| formula | space group | system | functional | remark | result |
|---|---|---|---|---|---|
| gas-phase reaction YH3 → YH2 + H | - | - | PBE0-D3(BJ) | - | Y-H distance to the leaving ligand in the reactant 1.977 Å; total Wiberg-Mayer bond order to the leaving ligand 0.82; relaxed force constant of the bond that breaks 123 N/m; Bader charge on the leaving ligand in the reactant -0.67 e; electronic dissociation energy to unrelaxed fragments 293 kJ/mol |
| amorphous SiO2 with 4.1×10¹⁴ OH/cm² | - | reaction O-H* + Hf(OiPr)4 → O-Hf(OiPr)3* + iPrOH (Hf(OiPr)4 = tetraisopropoxohafnium), 1.45 nm² cell | r2SCAN+rVV10 | one patch of a glass that a learned potential made; the slab has a lower form | Bader charge of the reacting H atom at the transition state 0.63 e; Bader charge of the reacting Hf atom at the transition state 2.65 e |
| Ru | P63/mmc, No. 194 | [0001]-oriented step edge on the (10-10) face, unreconstructed, terrace ending in a close pair of planes, one layer high, from the vicinal (2-1-10) surface with terraces 4.0 Å wide, second lowest-energy edge termination in PBEsol, whose least coordinated atom is Ru with 5 neighbours, for the Ru atom with 11 neighbours within 3.15 Å | PBEsol | - | outward displacement from the bulk site (normal to the vicinal surface) 0.06 Å; mean change in its bond lengths from the bulk 0.1 %; centre of its occupied d states (relative to the Fermi level) -3.18 eV |
| zinc-blende GeSi | F-43m | C on Si's site, ordered model, neutral, 1e20 defects/cm³ | PBEsol (partly with r2SCAN force constants) + T-matrix and Boltzmann transport | the same calculation in r2SCAN missed its lab check; the real, disordered material conducts heat much less well | mean phonon-defect scattering rate from the force-constant change alone (0.5 THz) 0.0016 ns⁻¹; mean phonon-defect scattering rate from the force-constant change alone (1 THz) 0.038 ns⁻¹; mean phonon-defect scattering rate from the force-constant change alone (1.5 THz) 0.32 ns⁻¹; mean phonon-defect scattering rate from the force-constant change alone (2 THz) 2.6 ns⁻¹; mean phonon-defect scattering rate from the force-constant change alone (3 THz) 59 ns⁻¹; mean phonon-defect scattering rate from the force-constant change alone (4 THz) 69 ns⁻¹ |